Simulation summary

rhombohedral GeMgO₆SnZn (R3) by r2SCAN (remark: doubtful: it includes the strain energy of another functional's geometry) → energy of mixing ΔE_mix (reference states: MgZnSn₂O₆ and MgZnGe₂O₆, both in space group R3) 13.92 meV/atom